## vacant O site with NH introduced, located close to where amorphous SiO₂ meets amorphous InGaZnO₄ in model 2, 1.3 Å from interface 2 on the amorphous InGaZnO₄ side
DFT-HSE06 results
remark: one site in one model; the passivant doesn't stay bonded at the defect
net spin magnetic moment in charge state +4: 0.00 Bohr magnetons

## the reaction Ti(NH)Cl* → Ti(NH)* + Cl* on N/Ti-terminated TiN(100)
r²SCAN+rVV10//rev-vdW-DF2 results
remark: this method puts whole depositions too far uphill
reaction energy with each species adsorbed separately: 1.53 eV